Computed values

| crystal | space group | functional | remark | result | measured |
|---|---|---|---|---|---|
| GaAg3Sc4 | P4/mmm | r2SCAN | - | interband ε2 (0.5 eV) 67; interband ε2 (0.75 eV) 25; interband ε2 (1 eV) 19; interband ε2 (1.25 eV) 17; interband ε2 (1.5 eV) 15; interband ε2 (2 eV) 10 | - |
| La4As2TeSe | P2/m | r2SCAN+rVV10 | - | bulk modulus 69 GPa | - |
| chalcopyrite AlAgSe2 | - | r2SCAN | - | electrons per atom (filled shells, Ag 4d) 9.9; band centre from the valence band top (filled shells, Ag 4d) -2.90 eV; electrons per atom (filled shells, Al 3p) 1.6; electrons per atom (filled shells, Se 4p) 4.7; band centre from the valence band top (filled shells, Se 4p) -2.75 eV | - |
| C14H10N4 | P-1 | HSE06 | - | computed least direct gap 3.54 eV; computed band gap with spin-orbit coupling 3.46 eV | - |
| MnBi2Na3Se6 | P-1 | r2SCAN+rVV10 | - | mean electron effective mass 1.10 electron masses | - |
| Au8ZnIn2 | Immm | r2SCAN | - | nearest neighbours (Au–Zn) 2.64 Å; nearest neighbours (Au–Au) 2.82 Å; nearest neighbours (Au–In) 2.85 Å | - |
| Zn6ScY5 | Cmmm | r2SCAN | - | volume 21.9 Å³ per atom | - |
| SnAuLa | P63mc | r2SCAN | - | permittivity at 633 nm (ε1) -7.8; permittivity at 633 nm (ε2) 23 | - |
| ZnPdCaSi2 | I-4m2 | r2SCAN | - | interband ε2 (3 eV) 15; interband ε2 (5 eV) 6.4 | - |
| Rh4YB4 | P42/nmc | r2SCAN | - | interband ε2 (3 eV) 16; interband ε2 (5 eV) 9.0 | - |
| BiIn2Sr | P4/mmm | r2SCAN+rVV10 | - | computed band gap with spin-orbit coupling 0.00 eV | - |
| ScCrS3 | R-3 | HSE06 | - | computed band gap 1.74 eV | - |
| Pt5Fe4Mg | P4/mmm | r2SCAN | - | states at Fermi level with spin-orbit coupling 0.57 per eV per atom; cohesive energy with spin-orbit coupling 5.00 eV/atom | - |
| V5Si3N | P63/mcm | r2SCAN | - | reflectance (450 nm) 47 %; reflectance (550 nm) 49 %; reflectance (633 nm) 51 %; reflectance (650 nm) 52 % | - |
| ZnNi4La2Ge3 | P-4m2 | r2SCAN | - | states at the Fermi level per eV per atom of its element (La 5d) 0.66; states at the Fermi level per eV per atom of its element (La 4f) 0.077; states at the Fermi level per eV per atom of its element (Ni 3d) 0.61; states at the Fermi level per eV per atom of its element (Zn 3d) 0.012; states at the Fermi level per eV per atom of its element (Ge 4s) 0.032; states at the Fermi level per eV per atom of its element (Ge 4p) 0.45 | - |
| Zn4Au2Ag | P21/m | r2SCAN | - | volume 15.9 Å³ per atom | - |
| YB12 | Fm-3m | r2SCAN | metallic, and in good metals electrons carry most of the heat | electronic thermal conductivity by Wiedemann Franz at 300 K 83 W/(m K); bulk over shear modulus 1.06; longitudinal sound speed 12.1 km/s; transverse sound speed 7.82 km/s; mean sound speed 8.58 km/s; Debye temperature 1274 K; minimum lattice thermal conductivity 3.8 W/(m K) | Debye temperature = 1040 K (cubic, approximate) |
| Mo2N | Pmm2 | r2SCAN | - | bulk modulus 321 GPa | Mo2N (phase not stated): bulk modulus = 301 GPa |
| Sc8AgGa2 | C2/m | r2SCAN | - | elastic constant (C44) 55.7 GPa; elastic constant (C55) 15.7 GPa; elastic constant (C66) 45.5 GPa; elastic constant (C15) -3.6 GPa; elastic constant (C25) -3.7 GPa; elastic constant (C35) 4.5 GPa | - |
| AgTi2HfN | P4/mmm | r2SCAN | metallic, and in good metals electrons carry most of the heat | bulk over shear modulus 2.13; longitudinal sound speed 5.66 km/s; transverse sound speed 3.04 km/s; mean sound speed 3.40 km/s; Debye temperature 409 K; minimum lattice thermal conductivity 1.1 W/(m K) | - |
| Ag5Cu | C2/m | r2SCAN | - | states at the Fermi level 0.26 per eV per atom | - |
| Sr3Pt3Ge | C2/m | r2SCAN | - | mean Bader basin volume (Sr) 19.7 Å³; mean Bader basin volume (Pt) 32.5 Å³; mean Bader basin volume (Ge) 18.1 Å³ | - |
| Al2Au3Ag2 | C2/m | r2SCAN | - | interband ε2 (0.5 eV) 72; interband ε2 (0.75 eV) 43; interband ε2 (1 eV) 27; interband ε2 (1.25 eV) 22; interband ε2 (1.5 eV) 17; interband ε2 (2 eV) 18 | - |
| Rh2Ca2As | Fdd2 | r2SCAN | - | nearest neighbours (Rh–As) 2.41 Å; nearest neighbours (Ca–Rh) 2.95 Å | - |